First-principles data

Calculations on Nb2S (100) [P4/nmm, No. 129] (film 8.3 angstroms in thickness) with LDA (remark: doubtful: it includes the strain energy of another functional's geometry) yield a surface energy of 2.25 J/m². Calculations on La3Cu (110) [P4/mmm, No. 123] (film 12.8 angstroms in thickness) with optB88-vdW (remark: doubtful: it includes the strain energy of another functional's geometry) yield a surface energy of 0.88 J/m².